Calculated properties

[HSE06] rutile SnO2 [P42/mnm], Sn-site Sc, charge 0, spin 1/2, about Cs symmetry, nucleus: Sn with 6 O at 2.06 to 2.08 Å, 4.8 Å from the atom with the most spin, mean of 2 alike (remark: the isotropic part lacks core polarization): isotropic ¹¹⁹Sn hyperfine coupling constant A_iso = 15.8 MHz, ¹¹⁹Sn dipolar hyperfine coupling T (A∥ = a_iso + 2T) = -0.72 MHz